First-principles data

low-density amorphous InGaZnO4 (4.75 g/cm³), Zn atom (bonded to 4 O at 1.92 to 2.01 Å), pristine structure from quench run 6 | r²SCAN with semicore states (remark: such values missed their lab check; a learned potential made the glass) | C_Q(⁶⁷Zn) 25.2 MHz
(101) face of α-cristobalite (SiO2) bearing 4.9 OCH3 groups per square nanometer, (dimethylamino)trimethylsilane adsorbed, 1.63 nm² of surface per supercell | ωB97M-V//r²SCAN+rVV10 (remark: not checked against measurements; a lower, reacted state exists) | molecular ΔE_ads (negative for binding) -0.54 eV